Calculated properties

compound & symmetry & system & theory & static dielectric constant \\
\hline
tetragonal Rb$_3$NbO$_8$ & I-42m, #121 & fixed K$_3$NbO$_8$ cell & GGA-PBE & 8.2 \\